First-principles data

PBE+D3(BJ) predicts that a neutral sulfur self-interstitial (S$_{i}$) in trigonal ZrMoS$_{3}$Te [P3m1] (supercell of 24 atoms) (remark: doubtful: the average over energy may be far from the value at the Fermi level itself, and can even change the other way) has an average DOS within approximately ±0.4 eV of the Fermi level of 0.417 states/eV per atom.